Simulation summary

Q: What does r²SCAN+D4 give for rhombohedral Sc2TaS6 [R-3, no. 148]?
A: The magnetic moment is 0.00 μ_B/atom.

Task: estimate the r²SCAN result for monoclinic Bi2Al8O15 [C2/c, no. 15].
Answer: magnetic moment 0.00 μ_B/atom

Task: estimate the r²SCAN result for tetragonal Cu2MoO4 [P4/nbm, no. 125].
Answer: magnetic moment 0.00 μ_B/atom

Task: estimate the r²SCANh result for triclinic PbY8In7O24 [P-1, no. 2].
Answer: magnetic moment 0.00 μ_B/atom

Task: estimate the r²SCAN result for NASICON-type NaZr2(AsO4)3.
Answer: magnetic moment 0.00 μ_B/atom

Q: What does r²SCAN give for Pt4Sn5 [P63/mmc]?
A: The magnetic moment is 0.00 μ_B/atom.

Q: What does r²SCAN give for Tl2Zn2Mo3O12 [P213]?
A: The magnetic moment is 0.00 μ_B/atom.

Task: estimate the r²SCAN result for monoclinic AuGeTeO6 [C2, no. 5].
Answer: magnetic moment 0.00 μ_B/atom

Task: estimate the r²SCAN+rVV10 result for K12Mg11AlTe12SCl11 [P1].
Answer: magnetic moment 0.00 μ_B/atom

Task: estimate the r²SCAN result for monoclinic Ca7Mn16BeAs16 [Pm, no. 6].
Answer: magnetic moment 0.00 μ_B/atom

Q: What does r²SCAN give for cubic Ag3CdO4 [Pm-3n, no. 223]?
A: The magnetic moment is 0.00 μ_B/atom.

Task: estimate the GGA-PBEsol result for tetragonal Sc3ZrTiN5 [I4mm, no. 107].
Answer: magnetic moment 0.00 μ_B/atom